First-principles data

* F12HgSb2 (R-3): r2SCAN+rVV10 E_form -2.33 eV per atom
* Na2SnTeO6 (P6322): r2SCAN E_form -1.68 eV per atom
* PSZr (Immm): PBE E_form -1.31 eV per atom
* Ca3Cu2Ni (Cmcm): PBE E_form -0.15 eV per atom
* ReSc (P4/nmm): PBE E_form -0.13 eV per atom
* CsO2Sc (P21/m): r2SCAN E_form -2.85 eV per atom
* Mg14O15Zn (I4/m): r2SCAN+rVV10 E_form -2.93 eV per atom
* B4O5S (P1): r2SCAN+D4 E_form -2.19 eV per atom